Calculated properties

| Crystal | Symmetry | Functional | Remark | Hf3TaS2Te5Se–Ti3TaS2Te5Se mixing energy (Pm endmembers as reference) [meV atom⁻¹] |
|---|---|---|---|---|
| HfTi2TaS2Te5Se | Pm | DFT (LDA) | doubtful: it includes the strain energy of another functional's geometry | -12.20 |